First-principles data

With transition-state theory on ωB97M-V//r²SCAN+rVV10, we obtain for the reaction [C2H3O2]* + Ru(tmm)(CO)3 → [C2H3O2]Ru(tmm)(CO)2* + CO (Ru(tmm)(CO)3 = tricarbonyl(trimethylenemethane)ruthenium) at a full inhibitor layer of acetic acid (bound by AcOH + OH* → C2H3O2* + H2O; 0.7 per nm²) on methyl-terminated amorphous SiO2 with residual OH (2.8 Si-CH3 and 1.4 OH per nm²), a model of SiOCH (in-plane cell area 1.45 nm², pressure of the gas 10 Pa) (remark: not checked against measurements; an unconfirmed saddle; one patch of a glass that a learned potential made; the slab may have a lower form; with estimated vibrations) a base-10 logarithm of the per-site net rate in s⁻¹ at 150 °C, assuming no competing reactions of -17.6, a base-10 logarithm of the per-site net rate in s⁻¹ at 250 °C, assuming no competing reactions of -14.3 and a base-10 logarithm of the per-site net rate in s⁻¹ at 350 °C, assuming no competing reactions of -12.1.